Simulation summary

HSE06 (partly with r2SCAN force constants) + T-matrix and Boltzmann transport gives a S_C center in 4H-silicon carbide (4H polytype, hexagonal (h) C site, neutral, 1e20 defects/cm³) (remark: the same calculation in r2SCAN missed its lab check; from a small supercell, whose images affect the defect strongly) an average phonon-defect scattering rate at 2 THz due to the mass difference only of 0.037 ns⁻¹, an average phonon-defect scattering rate at 3 THz due to the mass difference only of 0.20 ns⁻¹, an average phonon-defect scattering rate at 4 THz due to the mass difference only of 0.72 ns⁻¹, an average phonon-defect scattering rate at 6 THz due to the mass difference only of 5.3 ns⁻¹, an average phonon-defect scattering rate at 8 THz due to the mass difference only of 32 ns⁻¹ and an average phonon-defect scattering rate at 12 THz due to the mass difference only of 18 ns⁻¹.